| compound | system | theory | remark | distance from Ru to its nearest bonded H neighbour [Å] | longest Ru–H bond length [Å] | smallest bond length d(Ru–Ru) [Å] | max. Ru-Ru bond distance [Å] |
|---|---|---|---|---|---|---|---|
| H/Ru(0001) (1 ML, fcc hollow) | surface Ru atom (bonded to 2 H and 9 Ru; level with the adsorbate-free surface's top heavy atom; one of 3 alike) beside reacted NEt3 (turned into C6H16N (with H from the slab, with no bond to the surface)), adsorbed at an areal density of 0.99/nm² | r2SCAN+rVV10 | other products may be lower | 1.89 | 1.90 | 2.58 | 2.72 |